Calculated properties

When a Ta2TiC3(001) slab (#71) (9.4 Å thick) is calculated with DFT-PBE, the surface energy γ is 3.7 J/m². We ran DFT-PBE on an In3Ga2P5(100) slab (#119) (4.1 Å thick) and found that its surface energy γ is 0.5 J/m². When a CoPd(11-20) slab (#166) (4.0 Å thick) is calculated with DFT (LDA) (remark: doubtful: it includes the strain energy of another functional's geometry), the surface energy γ is 2.5 J/m². When an orthorhombic Cu2GeSe3(010) slab (17.8 Å thick) is calculated with r²SCAN+rVV10 (remark: doubtful: it includes the strain energy of another functional's geometry), the surface energy γ is 0.4 J/m². We ran DFT-r2SCAN on the (10-10) surface of LaY (P63/mmc) (12.7 Å film) (remark: doubtful: it includes the strain energy of another functional's geometry) and found that its surface energy γ is 0.9 J/m². When a ZnSiCl6(10-10) slab (#148) (5.3 Å thick) is calculated with DFT-PBE (remark: doubtful: the cells may differ in a second way, such as a distortion that only some of them made, so their differences needn't come from the stated change), the surface energy γ is -0.4 J/m². When a PtNiGeSi(010) slab (#11) (5.3 Å thick) is calculated with SevenNet-l3i5 (machine-learned potential), the surface energy γ is 1.2 J/m². We ran CHGNet 0.3.0 (machine-learned potential) on a Zr2N(100) slab (#136) (8.1 Å thick) and found that its surface energy γ is 1.2 J/m². We ran PET-OMat-S (machine-learned potential) on a VReSi4(100) slab (#12) (19.1 Å thick) and found that its surface energy γ is 2.2 J/m². When a Li2TaNbO6(010) slab (#38) (6.6 Å thick) is calculated with DFT-PBE (remark: doubtful: it includes the strain energy of another functional's geometry), the surface energy γ is 0.2 J/m². We ran PW91 on a Nb3W(110) slab (#225) (9.2 Å thick) (remark: doubtful: it includes the strain energy of another functional's geometry) and found that its surface energy γ is 2.3 J/m². We ran LDA (VWN) on a Cu(001) slab (#225) (10.7 Å thick) (remark: doubtful: it includes the strain energy of another functional's geometry) and found that its surface energy γ is 2.0 J/m². Measurements on Cu (fcc, Fm-3m) find a mean surface energy of 1.75 J/m². We ran PET-OMat-S+D3(BJ) (machine-learned potential) on a SiGe2N4(010) slab (#11) (7.6 Å thick) and found that its surface energy γ is 2.5 J/m². We ran PET-OMat-S (machine-learned potential) on the (001) surface of rock-salt InN (Fm-3m) (9.3 Å film) and found that its surface energy γ is 0.7 J/m². We ran PBE+D3(BJ) on the (11-20) surface of InGaSbAs (R3m) (4.4 Å film) (remark: doubtful: it includes the strain energy of another functional's geometry) and found that its surface energy γ is 0.4 J/m². When a L10 NiPd(110) slab (#123) (9.4 Å thick) is calculated with DFT-r2SCAN (remark: doubtful: it includes the strain energy of another functional's geometry), the surface energy γ is 1.9 J/m². When a TaNbN2(100) slab (#44) (10.1 Å thick) is calculated with DFT (LDA) (remark: doubtful: it includes the strain energy of another functional's geometry), the surface energy γ is 4.0 J/m². When a ScNbSi2(010) slab (#31) (6.9 Å thick) is calculated with DFT (LDA) (remark: doubtful: it includes the strain energy of another functional's geometry), the surface energy γ is 2.0 J/m². We ran DFT-PBE on the (100) surface of RbTlO (P4/nmm) (7.6 Å film) (remark: doubtful: it includes the strain energy of another functional's geometry) and found that its surface energy γ is 0.1 J/m². When the (10-10) surface of wurtzite MgTe (P63mc) (15.8 Å film) is calculated with PBE+D3(BJ), the surface energy γ is 0.5 J/m². We ran DFT-PBE on the (100) surface of W2MoSi6 (C2/m) (17.8 Å film) and found that its surface energy γ is 2.4 J/m². We ran DFT-PBE on a CoNiGeSi(100) slab (#4) (4.6 Å thick) and found that its surface energy γ is 1.1 J/m². We ran PET-OMat-S (machine-learned potential) on the (11-20) surface of PdNiIn3 (P3m1) (8.9 Å film) and found that its surface energy γ is 0.8 J/m². When the (010) surface of GeSiO4 (Cmmm) (6.2 Å film) is calculated with vdW-DF-cx, the surface energy γ is 1.2 J/m².